First-principles data

| compound | case | functional | remark | result |
|---|---|---|---|---|
| aqueous Si-O scission with H$_3$PO$_4$ as the etching species (Si(OSiH$_3$)(OH)$_2$-OSiH$_3$ cluster for SiO$_2$) | 2 additional explicit water molecules, 1 M etchant, associative mechanism | ωB97M-V/C-PCM//B3LYP-D4 | this method missed its lab check | Gibbs energy of the reactant complex relative to the separated reactants (25 °C) 17.4 kJ/mol; Gibbs energy of the first transition state relative to the separated reactants (Si-O forms, 25 °C) 37.5 kJ/mol; Gibbs energy of the first intermediate relative to the separated reactants (adduct, 25 °C) 33.4 kJ/mol; Gibbs energy of the second transition state relative to the separated reactants (H transfer, 25 °C) 69.9 kJ/mol; Gibbs energy of the second intermediate relative to the separated reactants (adduct, 25 °C) 60.2 kJ/mol; Gibbs energy of the product complex relative to the separated reactants (25 °C) 21.4 kJ/mol |
| aqueous In-As scission with HF as the etching species (In(OH)$_2$(H$_2$O)-AsH$_2$ cluster for InAs) | 1 supplementary explicit water, [etchant] 1 mol/L, the new group coordinating to the metal as the first step | ωB97M-V/SMD//B3LYP-D4 | this method missed its lab check; includes the metal's uptake of water; the metal may hold too few waters | Gibbs energy of the reactant complex relative to the separated reactants (25 °C) -14.3 kJ/mol; Gibbs energy of the first transition state relative to the separated reactants (In-F forms and H transfer, 25 °C) 13.7 kJ/mol; Gibbs energy of the first intermediate relative to the separated reactants (with the bond whole and a new group other than water on the metal, 25 °C) -31.5 kJ/mol; Gibbs energy of the second transition state relative to the separated reactants (3 H transfers, 25 °C) 72.1 kJ/mol; Gibbs energy of the second intermediate relative to the separated reactants (with the bond whole and a new group other than water on the metal, 25 °C) 20.7 kJ/mol; Gibbs energy of the third transition state relative to the separated reactants (In-As breaks, 25 °C) 21.4 kJ/mol |
| Si(NH$_2$)(OH)$_2$-NHSiH$_3$ + NH$_4$⁺/HF$_2$⁻ reaction in water (Si–N cleavage, silicon nitride cluster model) | 3 additional explicit water molecules, 1 M preassociated etchant, associative pathway | r2SCAN-D4/SMD//B3LYP-D4 | this method missed its lab check | Gibbs energy of the reactant complex relative to the separated reactants (25 °C) -14.7 kJ/mol; Gibbs energy of the first transition state relative to the separated reactants (Si-F forms, 25 °C) 14.7 kJ/mol; Gibbs energy of the first intermediate relative to the separated reactants (adduct, 25 °C) -38.1 kJ/mol; Gibbs energy of the second transition state relative to the separated reactants (H transfer, 25 °C) 0.3 kJ/mol; Gibbs energy of the second intermediate relative to the separated reactants (adduct, 25 °C) -15.8 kJ/mol; Gibbs energy of the third transition state relative to the separated reactants (H transfer, 25 °C) -8.2 kJ/mol |
| the aqueous cleavage of the Si-N bond of Si(OH)3-NHSi(OH)3 (a cluster model of silicon nitride) by two HF | 3 further explicit waters, etchant at 1 mol/L, its parts already together, associative path | PBE0-D3(BJ)/SMD//B3LYP-D4 | this method missed its lab check | Gibbs energy of the reactant complex relative to the separated reactants (25 °C) 9.4 kJ/mol; Gibbs energy of the first transition state relative to the separated reactants (Si-F forms and 2 H transfers, 25 °C) 37.1 kJ/mol; Gibbs energy of the intermediate relative to the separated reactants (adduct, 25 °C) -10.0 kJ/mol; Gibbs energy of the second transition state relative to the separated reactants (Si-N breaks, 25 °C) 2.4 kJ/mol; Gibbs energy of the product complex relative to the separated reactants (25 °C) -59.2 kJ/mol |